Within LAK on r²SCAN geometries, an O atom (bonded to 4 In; 3.45 Å from the defect) at an O vacancy holding one H (charge +1; as H on metal; the missing O was bonded to 2 In and 2 Zn; nearest metals Zn at 2.0 Å, Zn at 2.0 Å, In at 2.1 Å, Zn at 3.2 Å and Ga at 3.3 Å) in non-crystalline InGaZnO4 formed by cooling at 270 kelvin per picosecond (remark: such values missed their lab check; a learned potential made the glass; includes a lasting rearrangement of the glass) is found to have a quadrupole coupling C_Q of ¹⁷O of 2.04 MHz.